We ran r2SCAN+U on Fe2TiO6 in P312, #149 and found that its volume per atom is 10 Å^3/atom.